DFT results

[r²SCAN] Mg2NiO3 in P-3m1, #164: crystal density = 4.67 g/cm3, formation energy ΔE_cp relative to the most competing phases = 20 meV per atom, cohesion energy = 5.13 eV/atom
[GGA-PBEsol] Co3BeSi4 in C2/m, #12: crystal density = 5.35 g/cm3, formation energy ΔE_cp relative to the most competing phases = 59 meV per atom, Fermi-level density of states = 0.42 per eV per atom
[r2SCAN+rVV10] GaPSe2S2 in C2, #5: crystal density = 3.73 g/cm3, formation energy ΔE_cp relative to the most competing phases = 2 meV per atom, cohesion energy = 3.45 eV/atom
[r²SCAN] Ir4Ga8Si in Cmce, #64: crystal density = 11.13 g/cm3, formation energy ΔE_cp relative to the most competing phases = -16 meV per atom, cohesion energy = 4.81 eV/atom
[r²SCAN] ScZrPd6 in Fm-3m, #225: crystal density = 10.17 g/cm3, formation energy ΔE_cp relative to the most competing phases = -6 meV per atom, cohesion energy = 5.17 eV/atom, Fermi-level density of states = 0.17 per eV per atom
[r²SCAN] La3ZnTiS7 in P63: crystal density = 4.47 g/cm3, formation energy ΔE_cp relative to the most competing phases = 38 meV per atom, cohesion energy = 5.26 eV/atom
[r2SCAN+U] zircon-type LuVO4 in I41/amd: crystal density = 6.29 g/cm3, formation energy ΔE_cp relative to the most competing phases = -194 meV per atom [measured: density 6.23 g/cm³ (zircon type)]
[r²SCAN] ReCuAl2 in I-4m2, #119: crystal density = 9.34 g/cm3, formation energy ΔE_cp relative to the most competing phases = 112 meV per atom, cohesion energy = 4.86 eV/atom, Fermi-level density of states = 0.07 per eV per atom
[r2SCAN+rVV10] ZnBeSe2 in R3m, #160: crystal density = 4.89 g/cm3, formation energy ΔE_cp relative to the most competing phases = 40 meV per atom, cohesion energy = 3.59 eV/atom
[r2SCAN+U] Ag2TiO3 in Cmcm, #63: crystal density = 5.37 g/cm3, formation energy ΔE_cp relative to the most competing phases = 86 meV per atom
[r²SCAN] MnB4 in Pnnm, #58: crystal density = 4.53 g/cm3, formation energy ΔE_cp relative to the most competing phases = -34 meV per atom, cohesion energy = 5.83 eV/atom, Fermi-level density of states = 0.05 per eV per atom [measured: MnB4 (monoclinic): density 4.45 g/cm³ (theoretical density)]
[r²SCAN] Be4Sc2CO2N2 in I4/mmm: crystal density = 3.35 g/cm3, cohesion energy = 5.98 eV/atom, Fermi-level density of states = 0.107 per eV per atom
[r²SCAN] Nd7ThB48 in P4/mmm, #123: crystal density = 5.20 g/cm3, formation energy ΔE_cp relative to the most competing phases = 2 meV per atom, Fermi-level density of states = 0.11 per eV per atom
[r²SCAN] Fe4CoGa in P4/mmm: crystal density = 8.17 g/cm3, formation energy ΔE_cp relative to the most competing phases = 80 meV per atom, cohesion energy = 4.45 eV/atom, Fermi-level density of states = 0.54 per eV per atom
[r²SCAN] Mg6Zn3Ga in P63mc, #186: crystal density = 3.57 g/cm3, formation energy ΔE_cp relative to the most competing phases = 27 meV per atom, cohesion energy = 1.85 eV/atom, Fermi-level density of states = 0.28 per eV per atom
[r²SCAN] Fe4Co8Ga3Si in R-3m: crystal density = 8.58 g/cm3, formation energy ΔE_cp relative to the most competing phases = -2 meV per atom, cohesion energy = 4.66 eV/atom, Fermi-level density of states = 0.23 per eV per atom
[r²SCAN] AuScTe in P4/nmm, #129: crystal density = 8.98 g/cm3, formation energy ΔE_cp relative to the most competing phases = 155 meV per atom, cohesion energy = 4.19 eV/atom, Fermi-level density of states = 0.15 per eV per atom
[r²SCAN] Sc6RhN4 in I4/mmm, #139: crystal density = 4.83 g/cm3, formation energy ΔE_cp relative to the most competing phases = 15 meV per atom, cohesion energy = 6.22 eV/atom, Fermi-level density of states = 0.23 per eV per atom
[r2SCAN+rVV10] Na2MgSi in P63/mmc: crystal density = 1.75 g/cm3, formation energy ΔE_cp relative to the most competing phases = 4 meV per atom, cohesion energy = 2.31 eV/atom
[r²SCAN] Zr8O15 in P1, #1: crystal density = 5.73 g/cm3, formation energy ΔE_cp relative to the most competing phases = 46 meV per atom, cohesion energy = 7.45 eV/atom
[DFT-LDA] NbC8 in P6/mmm: crystal density = 3.92 g/cm3, formation energy ΔE_cp relative to the most competing phases = 421 meV per atom, Fermi-level density of states = 0.35 per eV per atom
[r²SCAN] GeMoO4 in C2/m, #12: crystal density = 6.34 g/cm3, formation energy ΔE_cp relative to the most competing phases = 26 meV per atom, cohesion energy = 5.42 eV/atom
[r2SCAN+U] RbAlV3O8 in Cm, #8: crystal density = 4.57 g/cm3, formation energy ΔE_cp relative to the most competing phases = 37 meV per atom
[r²SCAN] B3 MgO: crystal density = 2.82 g/cm3, formation energy ΔE_cp relative to the most competing phases = 151 meV per atom, cohesion energy = 5.10 eV/atom [measured: MgO (cubic, Fm-3m): cohesive energy 5.17 eV per atom (atomization enthalpy at 298 K, thermochemical cycle); MgO (periclase, Fm-3m): density 3.58 g/cm³ (298 K)]
[r²SCAN] Li2La2Pr4Ga in I4mm, #107: crystal density = 5.38 g/cm3, formation energy ΔE_cp relative to the most competing phases = 44 meV per atom, Fermi-level density of states = 0.75 per eV per atom
[r2SCAN+rVV10] HfNH in R-3m, #166: crystal density = 10.20 g/cm3, formation energy ΔE_cp relative to the most competing phases = 81 meV per atom, cohesion energy = 5.90 eV/atom
[r²SCAN] Zn3Ga4N6 in Pnnm: crystal density = 5.72 g/cm3, formation energy ΔE_cp relative to the most competing phases = 49 meV per atom, cohesion energy = 3.79 eV/atom
[r2SCAN+rVV10] Ti3Ru3AsP2 in P-62m, #189: crystal density = 7.67 g/cm3, formation energy ΔE_cp relative to the most competing phases = 32 meV per atom, cohesion energy = 5.99 eV/atom, Fermi-level density of states = 0.71 per eV per atom
[r²SCAN] PbSi2O6 in P-31m, #162: crystal density = 6.83 g/cm3, formation energy ΔE_cp relative to the most competing phases = 66 meV per atom, cohesion energy = 5.51 eV/atom
[r²SCAN] IrSi2 in Fm-3m, #225: crystal density = 9.02 g/cm3, formation energy ΔE_cp relative to the most competing phases = 58 meV per atom, cohesion energy = 6.01 eV/atom, Fermi-level density of states = 0.31 per eV per atom
[r2SCAN+rVV10] MoSi2N4 in P63/mmc: crystal density = 4.85 g/cm3, formation energy ΔE_cp relative to the most competing phases = -59 meV per atom, cohesion energy = 6.14 eV/atom
[r²SCAN] Tl4AgGaTe4 in C2, #5: crystal density = 7.36 g/cm3, formation energy ΔE_cp relative to the most competing phases = 30 meV per atom, cohesion energy = 2.65 eV/atom